First-principles data

- tetragonal Nb14VPt (space group P4/mmm), neutral niobium-site vacancy (v_Nb) (site 4 of 5), supercell of 32 atoms: v2-sregTM near-Fermi-level density of states (DOS, window half-width ≈ 0.4 eV) 1.056 states/eV per atom
- rhombohedral HfTa3Sb4 (space group R3): PBEsol near-Fermi-level density of states (DOS, window half-width ≈ 0.4 eV) 0.616 states/eV per atom, G_VRH 70.99 GPa, Young's modulus (Voigt–Reuss–Hill average) 183.9 GPa, highest zone-center phonon frequency of the computed cell 211.9 1/cm, ΔH_mix relative to HfSb (P213) and TaSb (P213) 2.308 meV per atom, νH 0.295
- trigonal Ru5Rh3Co4 (space group P3m1), platinum-for-rhodium substitution (Pt_Rh) (site 3 of 3), doped with 16.7% platinum: r²SCAN near-Fermi-level density of states (DOS, window half-width ≈ 0.4 eV) 0.969 states/eV per atom, spin polarization around the Fermi energy -15.28 %, net magnetic moment of the simulation cell (spin only) 15.62 μB, maximum site-projected spin moment 2.060 μB
- triclinic PdNF (space group P-1): HSE06 near-Fermi-level density of states (DOS, window half-width ≈ 0.4 eV) 0.133 states/eV per atom
- monoclinic MnVB6 (space group Cm): PBEsol near-Fermi-level density of states (DOS, window half-width ≈ 0.4 eV) 0.303 states/eV per atom, spin polarization around the Fermi energy 1.97 %, G_VRH 215.3 GPa, Young's modulus (Voigt–Reuss–Hill average) 513.3 GPa, highest zone-center phonon frequency of the computed cell 947.7 1/cm, maximum site-projected spin moment 0.721 μB
- orthorhombic Mn3CuO4 (space group Fmmm): WC near-Fermi-level density of states (DOS, window half-width ≈ 0.4 eV) 0.422 states/eV per atom, spin polarization around the Fermi energy -22.42 %, maximum site-projected spin moment 3.372 μB
- hexagonal CaY3 (space group P63/mmc), barium-for-calcium substitution (Ba_Ca), 1-in-6 replacement: vdW-DF2 near-Fermi-level density of states (DOS, window half-width ≈ 0.4 eV) 1.813 states/eV per atom
- B2 RuSi, indium-for-ruthenium substitution (In_Ru), 1-in-16 replacement: rMS-RPBEl near-Fermi-level density of states (DOS, window half-width ≈ 0.4 eV) 0.235 states/eV per atom